AM05 run on CaOsO2S in P4/mmm finished: density of states within about 0.2 eV of the Fermi level = 0.419 states/eV per atom
PBEsol+SOC run on Mg in Im-3m finished: density of states within about 0.2 eV of the Fermi level = 0.424 states/eV per atom, elastic constant C11 = 36.73 GPa, elastic constant C12 = 37.73 GPa, elastic constant C44 = 32.29 GPa
SCAN run on Cs4Sb3Br3 in Cm finished: density of states within about 0.2 eV of the Fermi level = 0.539 states/eV per atom
LAK run on RuCo3Si4 in R3, -4.5% uniaxial strain along [1-100] finished: density of states within about 0.2 eV of the Fermi level = 0.397 states/eV per atom, spin polarisation near the Fermi level = -35.78 %, largest spin moment on one atom = 0.739 μB